We ran r²SCAN on Cs2(OH)F (space group P21/m) and found that its electron mass (at 2° from a) is 0.40 m_e, its electron mass (at 2° from the normal to the ab plane) is 0.45 m_e and its electron mass (along b) is 0.46 m_e. We ran r²SCAN on AgRhF4 (space group C2/c) and found that its electron mass (at 6° from c) is 2.0 m_e, its electron mass (at 6° from the normal to the bc plane) is 3.1 m_e and its electron mass (along b) is 4.3 m_e. When C13H10BrN3 (space group P21) is calculated with r2SCAN+rVV10, the electron mass (along a) is 4.5 m_e, the electron mass (along b) is 32 m_e and the electron mass (normal to the ab plane) is 37 m_e. We ran r2SCAN+rVV10 on PbAgICl2 (space group P21/m) and found that its electron mass (along b) is 0.42 m_e, its electron mass (at 9° from [10−1]) is 0.57 m_e and its electron mass (along [101]) is 1.4 m_e. When MnCo5MgO12 (space group P1) is calculated with r2SCAN+U+rVV10, the electron mass (at 20° from the normal to the bc plane) is 3.7 m_e and the electron mass (at 20° from b) is 3.9 m_e. We ran r²SCAN on BaCuCrS3 (space group P21/m) and found that its electron mass (along b) is 0.83 m_e, its electron mass (at 19° from the normal to the bc plane) is 2.9 m_e and its electron mass (at 19° from c) is 3.8 m_e. When VLi2NaSe4 (space group I-42m) is calculated with r2SCAN+rVV10, the electron mass (in the ab plane) is 1.7 m_e and the electron mass (along c) is 2.0 m_e. We ran r²SCAN on OsAlBaO6 (space group P312) and found that its electron mass (in the ab plane) is 12 m_e and its electron mass (along c) is 7.1 m_e.